formula  symmetry  theory  result
Ca2CdUS6  R3  r²SCAN+rVV10  effective hole mass parallel to the ab plane 3.8 m_0; hole effective mass along c 3.5 m_0
Y₄O(NO₃)(OH)₉  No. 4  DFT (r2SCAN)  hole mass along the b-axis 8.0 m_0; mh* (⊥ bc plane) 8.2 m_0; hole effective mass along c 47 m_0
TiRuF₆  No. 148  r²SCAN+U  effective hole mass parallel to the ab plane 9.3 m_0; hole effective mass along c 4.2 m_0
Nd₃MoO₇  No. 19  r²SCAN+U  hole effective mass along a 2.8 m_0; hole mass along the b-axis 16 m_0
Na2LiInSb2  Ibam  r²SCAN+rVV10  hole effective mass along c 0.31 m_0; hole effective mass along a 0.38 m_0; hole mass along the b-axis 1.2 m_0
TlCdMnCl5  C2/c  r²SCAN+U+rVV10  hole effective mass at 10° from the normal to the bc plane 1.4 m_0; m* of holes at 10° from the c-axis 12 m_0; hole mass along the b-axis 24 m_0
LiLaP₄O₁₂  No. 15  DFT (r2SCAN)  hole mass along the b-axis 27 m_0; hole effective mass along a direction 24° from [101] 29 m_0; hole effective mass along a direction 10° from [101̄] 45 m_0
Li₂C₅O₅·2H₂O  No. 15  r²SCAN+rVV10  hole effective mass along c 1.6 m_0; hole mass along the b-axis 5.1 m_0; mh* (⊥ bc plane) 30 m_0
K2FeF6  C2/m  r²SCAN+U  hole effective mass along a 2.7 m_0; hole mass along the b-axis 17 m_0
AgV₂O₆  No. 2  DFT (r2SCAN)  m* of holes at 17° from the c-axis 0.56 m_0; effective hole mass at 17 degrees from the direction perpendicular to the a–c plane 3.8 m_0; hole effective mass at 6 degrees from the crystallographic a direction 8.6 m_0
Li₂Tl₂US₄  No. 12  DFT (r2SCAN)  hole mass along the b-axis 0.58 m_0; m* of holes at 5° from the c-axis 7.3 m_0
C₁₈H₄N₂O₄  No. 14  r²SCAN+rVV10  hole mass along the b-axis 4.3 m_0; m* of holes at 5° from the c-axis 9.7 m_0; hole effective mass at 5° from the normal to the bc plane 36 m_0